Calculated properties

DFT-PBE gives MgCu2VO4 (P-6m2) (-1.5% biaxial strain in the (0001) plane) an a of 3.258 angstrom, a length of lattice vector c of 10.04 angstrom, a density of 4.790 g/cm³, an average nearest-neighbour interatomic distance of 1.924 angstrom, a minimum first-shell distance around V of 1.874 angstrom and a longest V–X distance (X = first-shell neighbor) of 1.881 angstrom. DFT-PBEsol gives Si₂GeSn (Pmm2) an a of 4.009 angstrom, a b of 4.088 angstrom, a length of lattice vector c of 11.63 angstrom, a density of 4.312 g/cm³ and an average nearest-neighbour interatomic distance of 2.446 angstrom.